With HSE06 ΔSCF, we obtain for an O atom (bonded to 3 Si at 1.77 to 1.81 Å; 1.8 Å from the defect's centre; 3.7 Å into the amorphous SiO2 from the interface) at a Si dangling bond (backed by three O) (charge +1; 4.0 Å into the amorphous SiO2 from the interface) in a stack of SiO2-on-silicon system with (110) substrate orientation (remark: atoms' shifts narrowly missed their lab check; one small model of the interface; atoms move off their sites) an O 1s chemical shift from the average binding energy in the bulk-like region of the amorphous SiO2 in the absence of the defect of 2.70 eV.

With G₀W₀@r2SCAN + r2SCAN+rVV10 relaxation energies, we obtain for Sn on B's site in h-BN (space group P63/mmc) (remark: the host's gap may be too narrow; not converged with the cell's size; not checked against measurements) a (+/0) donor level above the valence band of 2.56 eV and a (0/−) acceptor level above the valence band of 2.99 eV.